Simulation summary

| Compound | Space group | Method | Density of states within about 0.2 eV of the Fermi level [states/eV per atom] |
|---|---|---|---|
| Ta2NbAsP2 | Amm2 | rev-vdW-DF2 | 0.177 |